Computed values

At the mBJ level, Sr2TiSnS6 (P-3m1) shows a hole mass (harmonic mean over directions) of 0.628 m_e.
According to PBE, Ba2PbTiO6 (Fm-3m) has a hole mass (harmonic mean over directions) of 1.180 m_e.
At the PBE level, MgHfSi2O7 (C2) (+3% uniaxial strain along [010], other dimensions held) (remark: doubtful) shows a hole mass (harmonic mean over directions) of 2.713 m_e.
According to LDA, ordered In<sub>0.4</sub>Al<sub>0.6</sub>N (R-3m) (remark: doubtful) has a hole mass (harmonic mean over directions) of 0.753 m_e.
According to WC, ordered Hf<sub>0.75</sub>Ti<sub>0.25</sub>S<sub>2</sub> (P-4m2) has a hole mass (harmonic mean over directions) of 0.282 m_e.
At the LDA level, α-Ge<sub>3</sub>N<sub>4</sub> ((0001) in-plane biaxial strain of -2%) shows a hole mass (harmonic mean over directions) of 1.480 m_e.
According to LDA, Y<sub>4</sub>AsO<sub>4</sub>Cl (P2/m) (+1% uniaxial deformation along [010]) has a hole mass (harmonic mean over directions) of 0.702 m_e, an energy relative to the unstrained cell of 0.784 meV/atom and a uniaxial stress, positive in tension of 1.552 GPa.
At the PBE level, ScLuGa<sub>2</sub>O<sub>6</sub> (P-3m1) shows a hole mass (harmonic mean over directions) of 1.114 m_e.
According to r2SCAN, LuVS4 (I41/amd) has a hole mass (harmonic mean over directions) of 1.127 m_e.
At the revPBE+D3(BJ) level, Li4PCl (R-3m) (-1% biaxial strain in the (0001) plane) (remark: doubtful) shows a hole mass (harmonic mean over directions) of 0.524 m_e.
At the LDA level, Sn<sub>3</sub>TiS<sub>4</sub>Se<sub>4</sub> (P-3m1) (remark: doubtful: the gap is so narrow that the bands may be inverted) shows a hole mass (harmonic mean over directions) of 0.554 m_e.
According to LAK, ordered Hf<sub>0.5</sub>Ti<sub>0.5</sub>O<sub>2</sub> (Pnc2) ((001) in-plane biaxial strain of +1.2%) has a hole mass (harmonic mean over directions) of 1.570 m_e.
According to PBEsol, Ga3AlSbPAs2 (Pm) (-0.75% biaxial strain in the (001) plane) (remark: doubtful) has a hole mass (harmonic mean over directions) of 0.292 m_e.
According to PBE, ordered Ta<sub>0.5</sub>Nb<sub>0.5</sub>VO<sub>5</sub> (P4) (remark: doubtful) has a hole mass (harmonic mean over directions) of 1.624 m_e.
At the RPBE level, a free-standing 2D crystal of WSSe (+1% in-plane uniaxial strain perpendicular to the shortest lattice vector) shows a hole mass (harmonic mean over directions) of 0.422 m_e.
At the PBEsol level, ordered LiTa<sub>0.5</sub>Nb<sub>0.5</sub>O<sub>3</sub> (R-3) shows a hole mass (harmonic mean over directions) of 1.687 m_e.
According to PBEsol, In<sub>2</sub>O<sub>3</sub> (R-3) (remark: doubtful) has a hole mass (harmonic mean over directions) of 1.835 m_e.
At the PBEsol level, ordered Hf<sub>0.5</sub>Zr<sub>0.25</sub>Ti<sub>0.25</sub>O<sub>2</sub> (I-4) ((100) in-plane biaxial strain of -2.4%) shows a hole mass (harmonic mean over directions) of 1.585 m_e and a mean in-plane stress, positive in tension of -10.64 GPa.
At the WC level, Mg2TiSiO6 (R3) shows a hole mass (harmonic mean over directions) of 1.578 m_e.
According to PBE, ordered W<sub>0.5</sub>Mo<sub>0.5</sub>O<sub>3</sub> (Pmm2) ((001) in-plane biaxial strain of -2.4%) (remark: doubtful: the gap is so narrow that the bands may be inverted) has a hole mass (harmonic mean over directions) of 1.579 m_e.
At the PBEsol level, ordered Sn<sub>0.5</sub>Si<sub>0.25</sub>Ge<sub>0.25</sub>O<sub>2</sub> (Pmmm) ((001) in-plane biaxial strain of +1%) shows a hole mass (harmonic mean over directions) of 1.663 m_e, an energy relative to the unstrained cell of 3.631 meV/atom and a mean in-plane stress, positive in tension of 5.694 GPa.
At the r2SCAN+D4 level, MgZn<sub>6</sub>O<sub>7</sub> (Imm2) shows a hole mass (harmonic mean over directions) of 0.639 m_e.
At the PBE+D3(BJ) level, HfZrF8 (P2) (remark: doubtful) shows a hole mass (harmonic mean over directions) of 5.106 m_e.
According to r2SCAN, YAlN<sub>2</sub> (P4/mmm) has a hole mass (harmonic mean over directions) of 0.292 m_e, a shear modulus (Hill average) of 143.2 GPa, a Young's modulus (Hill average) of 342.9 GPa, an elastic constant C11 of 384.9 GPa and an elastic constant C12 of 67.90 GPa.
According to PW91, Cd4SeTe3 (Cm) (+2.4% biaxial strain in the (100) plane) has a hole mass (harmonic mean over directions) of 0.136 m_e, an energy relative to the unstrained cell of 8.145 meV/atom and a mean in-plane stress, positive in tension of 1.508 GPa.
At the GFN1-xTB (tight binding) level, 14H-SiC (P3m1) (ε<sub>biax</sub> = +3% in the (0001) plane, all other strains zero) shows a hole mass (harmonic mean over directions) of 0.757 m_e. In the lab, SiC (6H, P63mc) shows a hole mass of 1 m_e (p-type, Hall measurements).
According to PBE+D3(BJ), ordered SnS<sub>1.5</sub>Se<sub>0.5</sub> (Pmc2<sub>1</sub>) (+2.4% uniaxial deformation along [010]) (remark: doubtful) has a hole mass (harmonic mean over directions) of 0.683 m_e.
According to PBE+D3(BJ), ordered Ge<sub>1.5</sub>Si<sub>1.5</sub>N<sub>4</sub> (Pm) ((001) in-plane biaxial strain of -1%) (remark: doubtful) has a hole mass (harmonic mean over directions) of 1.361 m_e.
At the PW91 level, BaZnOSe (Pm) ((001) in-plane biaxial strain of -3%) shows a hole mass (harmonic mean over directions) of 0.607 m_e.
According to PBEsol+U, TaSbO5 (Pm) has a hole mass (harmonic mean over directions) of 1.991 m_e.
According to optB88-vdW, Ge<sub>2</sub>Bi<sub>2</sub>Se<sub>2</sub>Te<sub>3</sub> (Cm) (remark: doubtful: the gap is so narrow that the bands may be inverted) has a hole mass (harmonic mean over directions) of 0.163 m_e.
At the PBE level, Mg2SnGeN4 (Pc) (-2% uniaxial strain along [001]) shows a hole mass (harmonic mean over directions) of 0.533 m_e.